DFT results

Task: estimate the DFT-PBEsol result for V2LaSi2C (P4/mmm, no. 123) (lattice parameters set to LaMo2Si2C values).
Answer: density of states within about 0.2 eV of the Fermi level 0.740 states/eV per atom, Drude plasma energy (mean over directions) 2.698 eV, Drude plasma energy (in the basal plane) 2.838 eV, Drude plasma energy (along c) 2.393 eV, resistivity times mean free path, ρλ (mean over directions) 20.15 10⁻¹⁶ Ω m² and resistivity times mean free path, ρλ (in the basal plane) 17.04 10⁻¹⁶ Ω m²

Task: estimate the r²SCAN+SOC result for VIr (Pmma) (on the lattice of CrIr).
Answer: density of states within about 0.2 eV of the Fermi level 1.159 states/eV per atom and mean Fermi velocity 2.907 10⁵ m/s

Task: estimate the DFT-PBEsol result for Ga3Y4Al (P4/mmm, no. 123).
Answer: density of states within about 0.2 eV of the Fermi level 0.390 states/eV per atom, shear modulus (Hill average) 35.98 GPa, Young's modulus (Hill average) 92.18 GPa, elastic constant C11 136.3 GPa, elastic constant C12 15.05 GPa and elastic constant C13 59.22 GPa

Task: estimate the PBEsol+SOC result for Ti3ScN4 (Pm-3m, no. 221).
Answer: density of states within about 0.2 eV of the Fermi level 0.396 states/eV per atom

Task: estimate the DFT (LDA) result for In2BiSbTe6 (Pm, no. 6) (-1.5% equibiaxial strain in (001)).
Answer: density of states within about 0.2 eV of the Fermi level 0.101 states/eV per atom

Task: estimate the DFT-PBEsol result for TiIrCu (Cmcm) (at 2.5 GPa).
Answer: density of states within about 0.2 eV of the Fermi level 0.403 states/eV per atom

Task: estimate the DFT-HSE06 result for Nb3Ta4 (R-3m, no. 166).
Answer: density of states within about 0.2 eV of the Fermi level 1.123 states/eV per atom

Task: estimate the DFT-HSE06 result for Al3Ag2Ta (P4mm, no. 99).
Answer: density of states within about 0.2 eV of the Fermi level 0.400 states/eV per atom

Q: What does DFT-PBEsol give for AlPtSi (F-43m, no. 216) (lattice parameters set to PtGaSi values)?
A: The density of states within about 0.2 eV of the Fermi level is 0.340 states/eV per atom, the mean Fermi velocity is 9.101 10⁵ m/s, the Drude plasma energy (mean over directions) is 7.037 eV and the resistivity times mean free path, ρλ (mean over directions) is 9.950 10⁻¹⁶ Ω m².

Q: What does r²SCAN+SOC give for OsSc2In3 (P4/mmm, no. 123)?
A: The density of states within about 0.2 eV of the Fermi level is 0.475 states/eV per atom.

Task: estimate the DFT (LDA) result for D03 AlCu3 (under uniaxial strain of +1% in the [001] direction).
Answer: density of states within about 0.2 eV of the Fermi level 0.255 states/eV per atom and mean Fermi velocity 12.19 10⁵ m/s

Task: estimate the DFT-HSE06 result for MoVTi2C4 (R3m, no. 160).
Answer: density of states within about 0.2 eV of the Fermi level 0.335 states/eV per atom